First-principles data

Formula & Symmetry & System & Theory & Remark & Result \\
\hline
gaseous Fe(C2H4)(CO)4 & - & name: tetracarbonyl(ethylene)iron & ωB97M-V//ωB97X-D3(BJ) & not checked against measurements & vertical electron detachment energy of the weakly bound anionic fragment complex 2.73 eV \\
non-crystalline In–Ga–Zn oxide with [In]:[Ga]:[Zn] = 1:4:1 & - & Ga atom (with a share of the trapped electrons; neighbours O at 1.91, 1.98, 2.00 and 2.13 Å; nearest metal Ga at 2.67 Å; 1.66 Å from the defect) at an O vacancy (charge 0; the missing O was bonded to 1 In and 2 Ga; nearest metals Ga at 1.3 Å, Ga at 1.7 Å, In at 2.5 Å, Ga at 3.1 Å and Ga at 3.4 Å) & r²SCAN & such values missed their lab check; a learned potential made the glass & NQCC C_Q for Ga-71 -8.8 MHz; η (EFG) 0.86 \\
Si(111) with a single hydrogen atom chemisorbed on each first-layer silicon atom & - & etch step (*Si)SiHCl2 + HF(g) → *SiH + SiHCl2F(g) (HF breaking the last Si-Si back bond), lateral cell size: 1.15 nm² & r²SCAN+rVV10 & - & change in outward dipole moment per cell from the initial surface to the transition state -0.16 e Å; partial atomic charge (Hirshfeld) of the reacting F in the transition structure -0.14 e; partial atomic charge (Hirshfeld) of the reacting H in the transition structure 0.05 e; Δμ$_{⊥}$ per cell (outward positive, post-step minus pre-step surface, any gas product gone) 0.16 e Å \\
reaction SiOC(CH3)(CHC(CH3)(O))* → acac* + Si* on Si-terminated PtSi(011) (axes b < a < c) & - & acac: acetylacetonate & r²SCAN+rVV10//rev-vdW-DF2 & not checked against measurements & reaction energy for separately adsorbed reactants and products 0.29 eV \\
lone Co atom on free-standing graphene with a single C vacancy, strained by +6% biaxially & - & - & rev-vdW-DF2 on r²SCAN+rVV10 geometries & the same calculation in r2SCAN+rVV10 missed its lab check & E$_{sheet}$ + E$_{free}$ atom − E$_{sheet}$+atom at the most stable site 8.57 eV; E$_{TS}$ (through-sheet penetration, free atom = 0) -7.53 eV; ΔE$_{min}$ (ref. adatom on pristine sheet) -6.79 eV; relative energy of the pass-through transition state (zero: adatom on pristine sheet) -5.76 eV \\
reaction of adsorbed MoI$_{2}$ with adsorbed H to give adsorbed MoI and HI on the Si-terminated hexagonal MoSi$_{2}$(10-11) surface & - & - & rev-vdW-DF2 & the saddle is only one stage's, and another may be higher; DFT didn't follow the whole path & breaking Mo-I bond distance at the TS 3.59 Å; d(I–H) at the transition state for the incipient bond 1.69 Å; magnitude of the imaginary vibrational wavenumber at the saddle point, slab kept rigid 20 cm^-1; Q$_{ads}$^TS (Bader, net) -0.16 e; ZPE correction to the forward barrier -0.04 eV \\
MoF$_{6}$ adsorbed at the bare (101) facet of anatase-phase TiO$_{2}$ & - & non-dissociative adsorption, θ = 0.86 nm⁻² & r²SCAN+rVV10 & at best metastable, as a reacted form is lower in r2SCAN+rVV10 & deformation energy of the surface 1.10 eV; distortion energy of the adsorbate, E$_{dist}$,ads 1.99 eV; interaction energy between the deformed adsorbate and the deformed surface -3.74 eV; E$_{c}$^nl contribution to E$_{ads}$ -0.40 eV \\
Ru(dmbd)(CO) adsorbed on Ru(10-15) & - & dmbd: 2,3-dimethylbutadiene & RPBE//rev-vdW-DF2 & the same calculation in rev-vdW-DF2 missed its lab check & formation energy relative to Ru(s), CH$_{4}$(g), H$_{2}$O(g) and H$_{2}$(g) 6.74 eV \\
the gas-phase dissociative ionization e⁻ + CF2ClBr → CF2Cl + Br⁺ + 2 e⁻ & - & - & r²SCAN-D4//ωB97X-D3(BJ) & - & thermodynamic threshold energy at 0 K 14.47 eV \\
CHNH(ads) → CNH(ads) + H(ads) on CoSi(100) with mixed Co/Si termination & - & - & r²SCAN+rVV10//rev-vdW-DF2 & not checked against measurements; the slab's lower magnetic state isn't used & reaction energy for separately adsorbed reactants and products 0.29 eV \\
nitrogen substituting for oxygen in amorphous InGaZnO$_{4}$ with a low density of 5.24 g/cm³ & - & relative to half a molecule each of N$_{2}$ and O$_{2}$, electron chemical potential at the CBM, O site with original nearest neighbours Zn at 2.02, 2.04 Å and In at 2.22, 2.23 Å & r²SCAN & a learned potential made the glass; not checked against measurements, and a related check on crystals missed; one site in one model; includes a lasting rearrangement of the glass & ΔE$_{f}$ (charge +1) 5.42 eV \\
non-crystalline In–Ga–Zn oxide with [In]:[Ga]:[Zn] = 2:1:1 & - & Zn atom (bonded to 5 O at 1.88 to 2.27 Å), melt-quench model no. 5, without defects & r²SCAN with semicore states & such values missed their lab check; a learned potential made the glass & electric quadrupole interaction constant C_Q(⁶⁷Zn) -24.8 MHz \\
amorphous SiO$_{2}$ with a surface Si-CH$_{3}$ density of 4.1 nm⁻² & - & C atom (in a molecule with no bond to the surface; bonded to H and 2 N; C-N 1.32 to 1.34 Å) of intact adsorbed 1,2,4-triazole, adsorbed at an areal density of 0.69/nm² & HSE06 ΔSCF on r²SCAN+rVV10 geometries & not checked against measurements; one small patch, and a learned potential made the glass & core-level C 1s binding-energy shift (relative to C bonded to H and 2 N in gaseous triazole, 1.32 and 1.34 Å from its heavy neighbours) -1.75 eV \\
C$_{2}$F$_{5}$⁻ + CH$_{3}$⁺ ion-pair channel of gas-phase CF$_{3}$CF$_{2}$CH$_{3}$ under electron impact & - & parent molecule: 1,1,1,2,2-pentafluoropropane & r²SCAN-D4//ωB97X-D3(BJ) & not checked against measurements & thermodynamic threshold energy at 0 K 12.39 eV \\
gas-phase dissociative ionization e⁻ + RhCp(thf) → RhCp⁺ + THF + 2 e⁻ & - & thf: tetrahydrofuran & ωB97M-V//ωB97X-D3(BJ) & not checked against measurements & thermodynamic threshold energy at 0 K 7.32 eV \\
the gas-phase protolysis WH2Cp2 + HI → WHCp2I + H2 & - & - & PBE0-D3(BJ)//ωB97X-D3(BJ) & the same calculation in ωB97M-V missed its lab check on transition metals' reaction enthalpies & 298 K reaction enthalpy -75.7 kJ/mol \\
the gas-phase dissociative electron attachment e⁻ + Si(NMe2)2(OiPr) → Si(NMe2)(OiPr) + NMe2⁻ & - & - & r²SCAN-D4//ωB97X-D3(BJ) & not checked against measurements & thermodynamic threshold energy at 0 K 1.51 eV \\
gaseous PGMEA⁺ & - & doublet, rearranged, cation of: 1-methoxy-2-propyl acetate & ωB97X-D3(BJ) & - & minimum Hirshfeld charge on a single O atom -0.11 e; most positive Hirshfeld charge on a single O atom -0.07 e; lowest Hirshfeld spin population on a single O atom 0.00; maximum Hirshfeld spin population ρ$_{s}$(O) 0.17 \\
aniline adsorbed on hydroxylated β-Ga2O3(010), with 5.8 terminal OH and 5.8 bridging OH per nm² & - & non-dissociative adsorption, θ = 0.73 nm⁻² & r²SCAN+rVV10 & - & net atoms-in-molecules (Bader) charge on the adsorbate 0.11 e; VL shift upon adsorption -0.42 eV \\
the aqueous cleavage of the Si-O bond of Si(OSiH3)2(CH3)-OSiH3 (a cluster model of a low-k organosilicate) by HF2⁻ & - & 3 further explicit waters, etchant at 1 mol/L, associative path & ωB97M-V/SMD//B3LYP-D4 & this method missed its lab check & Gibbs energy change ΔG for forming the prereaction complex from the separated reactants at 25 °C 31.2 kJ/mol; ΔG$_{TS1}$ relative to the sum of the isolated reactants (Si–F bond making, T = 25 °C) 61.1 kJ/mol; Gibbs energy of the addition intermediate at 25 °C measured from the isolated reactants 51.2 kJ/mol; ΔG‡ of the second TS (Si–O scission with H transfer, 25 °C) measured from the separated reactants 61.5 kJ/mol; G(product complex) − G(separated reactants) at 25 °C 32.2 kJ/mol \\
polar o-HfO$_{2}$ with 3.12% of the cations replaced by Ba and 1.56% of the O sites left vacant as compensation & - & (111) film under -3% biaxial strain, one quasirandom Hf$_{31}$BaO$_{63}$ supercell, lowest of the unconstrained polarization-reversal paths found, 32 f.u. reversed & r²SCAN+rVV10 & not checked against measurements & switching barrier E$_{b}$ 21.6 meV per formula unit \\
reaction AsOCl(g) → AsCl(g) + O(g) & - & - & B2GP-PLYP-D3(BJ)//ωB97X-D3(BJ) & not checked against measurements & BDE at 0 K 5.20 eV \\
amorphous gallium-zinc oxide (1:1 Ga:Zn) & - & O atom (neighbours Ga at 1.90 Å (which has 4 O), Ga at 1.91 Å (3 O), Zn at 2.05 Å (4 O), Zn at 2.30 Å (5 O); 2.41 Å from the defect) at an O vacancy (charge +1; the missing O was bonded to 2 Ga and 1 Zn; nearest metals Ga at 1.6 Å, Ga at 1.8 Å, Zn at 2.5 Å, Ga at 3.0 Å and Zn at 3.3 Å) & LAK on r²SCAN geometries & a learned potential made the glass; this form is never the stable one in HSE06 & integrated s spin density within the atom's PAW sphere 0.008 electrons; p-projected spin density integrated over the atomic PAW sphere 0.053 electrons \\
HfO2 & Pca21 & vacancy of O, on the O site with 4 Hf neighbours at a mean 2.18 Å, net spin 1 μB at charge -1 and 0 μB at charge -2 & r²SCAN & - & configuration-coordinate difference ΔQ between the q = -1 and q = -2 equilibrium geometries 2.45 amu^½ Å; maximum ionic displacement between the -1 and -2 charge states 0.13 Å \\